Computed values

Crystal & Case & Method & Remark & Result \\
\hline
Al₂O₃ on gallium-terminated (001) GaAs & O atom (bonded to 1 Al at 1.76 Å, 1 Ga at 1.85 Å and 1 Mg at 1.99 Å; bonded to the added Mg; 0.5 Å into the amorphous Al2O3 from the interface) at a Ga dangling bond (backed by two As and one O) with Mg in place of the Ga (charge 0; at the interface) in a stack & HSE06 ΔSCF & atoms' shifts narrowly missed their lab check; one small model of the interface; includes a wider rearrangement of the stack; atoms move off their sites; the defect has rebonded away from its first site & O 1s chemical shift relative to the same atom in the absence of the defect -0.08 eV \\
a shorted capacitor of polar (Pca21) ZrO2 (111) between V(111) electrodes & 6 cation planes thick, bcc V strained to fit the film, abrupt single-domain model, polarization counted from cubic fluorite & r²SCAN+rVV10 & not checked against measurements & min. principal electrode strain for lattice matching to the film (tensile > 0) -1.7 %; maximum in-plane principal strain applied to the electrode to match the film (positive for tension) 0.9 % \\